DFT results

PBEsol on HSE06 geometries run on elemental silicon-I, complex formed by gold at a substitutional site and a hydrogen interstitial defect, charge 0, spin 1, about Cs symmetry, nucleus: Si with 1 H at 1.69 Å, 3 Si at 2.33 to 2.35 Å and 1 Au at 2.55 Å, 2.55 Å from the atom with the most spin (remark: the ground state is unsure; the isotropic part lacks core polarization) finished: isotropic ²⁹Si hyperfine parameter A_iso = -5.25 MHz, anisotropic ²⁹Si hyperfine constant b (A∥ = a + 2b) = -4.90 MHz
PBEsol on HSE06 geometries run on 3C-carborundum (F-43m, #216), complex formed by an oxygen dopant on a carbon site and a carbon vacancy, 3C polytype, charge +1, spin 1/2, about Cs symmetry, nucleus: Si with 2 C at 2.02 Å and 3 Si at 2.35 to 2.63 Å, 2.63 Å from the atom with the most spin (remark: the isotropic part lacks core polarization) finished: isotropic ²⁹Si hyperfine parameter A_iso = 33.7 MHz, anisotropic ²⁹Si hyperfine constant b (A∥ = a + 2b) = -6.49 MHz
r2SCAN on HSE06 geometries run on beta-Si3N4 (P63/m), Ti on Si's site next to interstitial H, charge -2, spin 1/2, about Cs symmetry, nucleus: Si with 4 N at 1.69 to 1.76 Å, 3.28 Å from the atom with the most spin, mean of 2 alike (remark: the isotropic part lacks core polarization) finished: isotropic ²⁹Si hyperfine parameter A_iso = -35.2 MHz, anisotropic ²⁹Si hyperfine constant b (A∥ = a + 2b) = -1.18 MHz
PBEsol on HSE06 geometries run on α-quartz silicon(IV) oxide (P3_221, #154), complex formed by an arsenic dopant on a silicon site and a boron dopant on a silicon site, charge -1, spin 1/2, about C1 symmetry, nucleus: Si with 4 O at 1.60 to 1.63 Å, 3.19 Å from the atom with the most spin (remark: this charge is never the stable one; the isotropic part lacks core polarization) finished: isotropic ²⁹Si hyperfine parameter A_iso = -8.72 MHz, anisotropic ²⁹Si hyperfine constant b (A∥ = a + 2b) = -2.32 MHz
hybrid DFT (HSE06) run on zinc blende SiGe (F-43m, #216), native germanium interstitial, an ordered alloy, charge +1, spin 1/2, about Cs symmetry, nucleus: Si with 2 Si at 2.44 Å and 4 Ge at 2.47 to 2.62 Å, part of the defect and with the most spin (remark: this charge is never the stable one; the isotropic part lacks core polarization) finished: isotropic ²⁹Si hyperfine parameter A_iso = -110 MHz, anisotropic ²⁹Si hyperfine constant b (A∥ = a + 2b) = -37.2 MHz
PBEsol on HSE06 geometries run on Si2N2O (Cmc21), F on O's site next to a vacancy of Si, charge -1, spin 1, about C1 symmetry, nucleus: Si with 1 O at 1.62 Å and 3 N at 1.68 to 1.74 Å, 1.68 Å from the atom with the most spin (remark: the isotropic part lacks core polarization) finished: isotropic ²⁹Si hyperfine parameter A_iso = 12.6 MHz, anisotropic ²⁹Si hyperfine constant b (A∥ = a + 2b) = -1.12 MHz